* ordered PbZr0.5Ti0.5O3 (space group R3m), Pt interstitial: r2SCAN (remark: the spin is unsure; a lower state may be missing) unpaired electrons (charge +5) 1, unpaired electrons (charge +4) 0.0, unpaired electrons (charge +3) 1, unpaired electrons (charge +2) 0.0, local moment on the Pt atom (charge +5, in its PAW sphere) 0.19 μB, local moment on the Pt atom (charge +3, in its PAW sphere) 0.30 μB
* ordered In0.5Al0.5P (space group P-4m2), B interstitial: r2SCAN (remark: the spin is unsure; a lower state may be missing) unpaired electrons (charge +3) 0.0, unpaired electrons (charge +1) 0.0, unpaired electrons (charge 0) 1, unpaired electrons (charge -1) 0.0, unpaired electrons (charge -2) 1, local moment on the B atom (charge 0, in its PAW sphere) 0.27 μB
* ordered Hf0.5Zr0.5O2 (space group Cmmm), Rh-on-Hf substitution: r2SCAN (remark: the spin is unsure) unpaired electrons (charge -5) 0.0, local moment on the Rh atom (charge +2, in its PAW sphere) 1.50 μB, local moment on the Rh atom (charge +1, in its PAW sphere) 1.17 μB, local moment on the Rh atom (charge 0, in its PAW sphere) 0.69 μB, local moment on the Rh atom (charge -2, in its PAW sphere) 0.83 μB, local moment on the Rh atom (charge -3, in its PAW sphere) 1.64 μB
* rutile magnesium fluoride (space group P4_2/mnm), Ru interstitial: r2SCAN (remark: the spin is unsure; a lower state may be missing) unpaired electrons (charge -2) 2, local moment on the Ru atom (charge +4, in its PAW sphere) 1.63 μB, local moment on the Ru atom (charge +3, in its PAW sphere) 0.89 μB, local moment on the Ru atom (charge +1, in its PAW sphere) 0.89 μB, local moment on the Ru atom (charge 0, in its PAW sphere) 1.71 μB, local moment on the Ru atom (charge -1, in its PAW sphere) 0.97 μB